Q: What does r²SCAN give for orthorhombic Cu2CdGeSe2S2 in No. 42?
A: The heat of formation is -0.47 eV per atom.